| formula | symmetry | theory | remark | formation energy per atom [eV/atom] |
|---|---|---|---|---|
| magnesium orthogermanate (Mg2GeO4) | P-3m1 | DFT-r2SCAN | - | -2.54 |
| PtLa2CaO | P4/mmm | optB88-vdW | doubtful: it includes the strain energy of another functional's geometry | -1.59 |
| Fe3Mn | Pm-3n | SevenNet-l3i5 (machine-learned potential) | - | 0.01 |
| TaLaBa2Se6 | R-3 | MACE-MPA-0+D3(BJ) (machine-learned potential) | - | -1.55 |
| Y2AgSn | Fm-3m | SCAN | doubtful: it includes the strain energy of another functional's geometry | -0.64 |
| CuHf2 | P4/mmm | DFT-r2SCAN | - | -0.06 |
| Ga2In3Sb5 | Cm | DFT-r2SCAN | - | -0.23 |
| SnNi2Ag | P4/mmm | SCAN+rVV10 | - | 0.04 |
| Cd3HgZn2Se6 | Cm | DFT-HSE06 | - | -0.70 |
| TlK2CsF4 | Cm | r2SCAN-L | - | -2.52 |
| CaAs2 | P21/m | PET-OMat-S (machine-learned potential) | - | -0.73 |
| Pb2CGe | P-4m2 | SG4 | - | 1.03 |
| TaNbP2 | Pmm2 | optPBE-vdW | - | -0.95 |
| MgPd2Zr | P63/mmc | GAM | - | -0.36 |
| LiBSe2 | I-42d | SOGGA11 | - | -0.47 |
| AlGaSrS4 | P4/nbm | DFT (LDA) | doubtful: it includes the strain energy of another functional's geometry | -1.42 |
| ScAl3GeO8 | Cm | DFT-PBEsol | - | -2.84 |
| Sn3TaS5Se3 | Pm | DFT-r2SCAN | doubtful: it includes the strain energy of another functional's geometry | -0.59 |
| MoW2Ta3 | Cmm2 | DFT-HSE06 | - | -0.07 |
| Pd2Tl3 | P-3m1 | RPA@r2SCAN | - | -0.18 |
| Rb4SSe | R-3m | PET-OMAD-S+D3(BJ) (machine-learned potential) | - | -1.13 |
| Al3Au2CuTi2Hf | Amm2 | DFT-r2SCAN | - | -0.48 |
| InAg2Zr | F-43m | PET-OMAD-S (machine-learned potential) | - | -0.12 |
| YLa3Ba3O9 | R3 | DFT-r2SCAN | - | -3.32 |
| IrNaAg2H6 | Fm-3m | RPA@r2SCAN | - | 0.09 |
| Sc3ZrCu2 | P4/mmm | DFT-r2SCAN | - | -0.19 |
| Ta2ZrN | P4/nmm | LAK | doubtful: it includes the strain energy of another functional's geometry | -0.89 |
| Ba4TeSeH4 | Cmmm | LDA+SOC | doubtful: it includes the strain energy of another functional's geometry | -1.13 |
| Ti4Si2CN | P-3m1 | DFT-PBEsol | - | -1.14 |
| MgCd3S2Se2 | R3m | PET-OMat-S (machine-learned potential) | - | -0.80 |
| D022 niobium trialuminide | I4/mmm | PET-OMAD-S (machine-learned potential) | - | -0.42 |
| Au2Cu3 | I4/mmm | LAK | doubtful: it includes the strain energy of another functional's geometry | 0.00 |